Calculated properties

1. Cu2CdSnTe3S (Cm): r²SCAN volume 27.7 Å³/atom
2. GaPSe2S2 (#5): HSE06+D3 volume 22.9 Å³/atom
3. CoHo6Te2 (#38): r²SCAN volume 25.9 Å³/atom
4. Pt3PdNi4 (#99): r²SCAN volume 13.0 Å³/atom
5. Ga3AsTeSe2 (#8): r2SCAN+rVV10 volume 25.2 Å³/atom
6. YKSiS4 (#4): HSE06 volume 25.2 Å³/atom
7. Sc6Bi17ErO36 (#1), no spin: r2SCANh volume 15.9 Å³/atom
8. Zn5Ca2Ge3 (#72): r2SCAN+rVV10 volume 18.4 Å³/atom